PBEsol+DMFT predicts that the tetragonal FeSc$_{2}$Mg(1 1 0) surface (space group P4/mmm) (film thickness 4.4 Å) has a largest lasting moment of a d shell in the paramagnet of 0.963 μB, a largest instantaneous moment of a d shell of 1.965 μB and a mass enhancement of the quasiparticles of 1.658.
PBEsol+DMFT predicts that a neutral missing silver atom (VAg) in cubic AgCo$_{4}$Nb (space group F-43m) (supercell size: 24 atoms) has a largest lasting moment of a d shell in the paramagnet of 0.561 μB and a largest instantaneous moment of a d shell of 1.775 μB.
PBEsol+DMFT predicts that cubic Ga$_{2}$Co$_{21}$B$_{6}$ (space group Fm-3m) has a largest lasting moment of a d shell in the paramagnet of 0.516 μB and a largest instantaneous moment of a d shell of 1.575 μB.
PBEsol+DMFT gives the tetragonal Au$_{3}$TiMg$_{2}$(1 1 0) surface (space group P4/mmm) (film thickness 4.5 Å) a largest lasting moment of a d shell in the paramagnet of 1.030 μB, a largest instantaneous moment of a d shell of 1.898 μB and a mass enhancement of the quasiparticles of 1.719.
PBEsol+DMFT gives monoclinic Cr$_{7}$Se$_{8}$ (space group C2/m) a largest lasting moment of a d shell in the paramagnet of 3.707 μB and a largest instantaneous moment of a d shell of 3.886 μB.
PBEsol+DMFT gives tetragonal Al$_{5}$Ni$_{2}$Co$_{2}$Ir (space group P4mm) a largest lasting moment of a d shell in the paramagnet of 0.333 μB and a largest instantaneous moment of a d shell of 1.336 μB.
PBEsol+DMFT gives K2NiF4-type CoK$_{2}$F$_{4}$ a largest lasting moment of a d shell in the paramagnet of 2.923 μB and a largest instantaneous moment of a d shell of 2.936 μB.
PBEsol+DMFT predicts that a gold-on-aluminum substitution (AuAl) in 211 MAX phase AlNb$_{2}$C (1 in every 8 substituted) has a largest lasting moment of a d shell in the paramagnet of 0.097 μB and a largest instantaneous moment of a d shell of 1.698 μB.
PBEsol+DMFT predicts that a (110) film of MnFe2Ge (about 8 Å thick, with Ru for the outermost Fe) has a largest lasting moment of a d shell in the paramagnet of 1.902 μB and a largest instantaneous moment of a d shell of 2.679 μB.
PBEsol+DMFT predicts that hexagonal NiMgO$_{2}$ (space group P-6m2) has a largest lasting moment of a d shell in the paramagnet of 1.896 μB and a largest instantaneous moment of a d shell of 1.924 μB.
PBEsol+DMFT predicts that the tetragonal CrNa$_{3}$O$_{4}$(1 0 0) surface (space group I-42m) (film thickness 5.0 Å) has a largest lasting moment of a d shell in the paramagnet of 0.964 μB and a largest instantaneous moment of a d shell of 1.780 μB.
PBEsol+DMFT predicts that a palladium-on-copper substitution (PdCu) in hexagonal CuCNS (space group P6$_{3}$mc) (1 in every 8 substituted) has a largest lasting moment of a d shell in the paramagnet of 0.029 μB and a largest instantaneous moment of a d shell of 0.538 μB.